With DFT-HSE06, we obtain for substitutional Al on the Ge site (site 2 of 3) in SnGe6Si in I-4 (sublattice concentration 1/24) (remark: doubtful: the cell isn't fully relaxed) an energy of substitution of 0.5 eV.
With HSE06+D3(BJ), we obtain for substitutional N on the S site (next to 2 Hf and 1 V) in hafnium zirconium vanadium sulfide (Hf2ZrVS8) in P2/m (sublattice concentration 1/16) (remark: doubtful: it includes the strain energy of another functional's geometry) an energy of substitution of 1.6 eV.
Calculations on substitutional Sn on the Ge site (next to 2 Ge and 2 Si) in SiGe in P-4m2 (sublattice concentration 1/32) with AM05 (remark: doubtful: it includes the strain energy of another functional's geometry) yield an energy of substitution of 0.4 eV.
With SOGGA, we obtain for Al substituting for Nb in rock-salt NbC in Fm-3m (1 in 27) (remark: doubtful: it includes the strain energy of another functional's geometry) an energy of substitution of 1.8 eV.
With DFT-PBEsol, we obtain for substitutional Na on the Mn site in D019 Mn3Ga (sublattice concentration 1/18) (remark: not the ground state; doubtful) an energy of substitution of 2.2 eV.
With DFT-HSE06, we obtain for substitutional Al on the Zn site (next to 4 Au, 4 Ir and 6 Zn) in Ir2AuZn3 intermetallic in P4/mmm (sublattice concentration 1/12) an energy of substitution of -1.4 eV.
Calculations on substitutional P on the S site (site 2 of 2) in cadmium mercury sulfide (CdHgS2) in Pna2_1 (sublattice concentration 1/16) with MS0 (remark: doubtful: it includes the strain energy of another functional's geometry) yield an energy of substitution of 1.9 eV.
With PET-OMAD-S (machine-learned potential), we obtain for substitutional Si on the Ga site in indium gallium aluminum antimonide (In2GaAlSb4) in P-4m2 (sublattice concentration 1/4) an energy of substitution of 0.9 eV.
Calculations on substitutional Si on the As site in cerium nickel arsenide (CeNiAs) in P-6m2 (sublattice concentration 1/8) with TM (remark: doubtful: it includes the strain energy of another functional's geometry) yield an energy of substitution of 0.8 eV.
With SevenNet-0 (machine-learned potential), we obtain for substitutional Nb on the Al site in gahnite (ZnAl2O4) (sublattice concentration 1/8) an energy of substitution of 4.2 eV.
Calculations on substitutional I on the S site (site 3 of 3) in copper zinc tin sulfide (Cu2ZnSnS4) in Pmn2_1 (sublattice concentration 1/16) with MACE-MPA-0 (machine-learned potential) yield an energy of substitution of 0.7 eV.
Calculations on substitutional Sn on the In site (next to 1 As and 3 Sb) in InAlAsSb in P3m1 (sublattice concentration 1/8) with r²SCAN+rVV10 (remark: doubtful) yield an energy of substitution of 1.0 eV.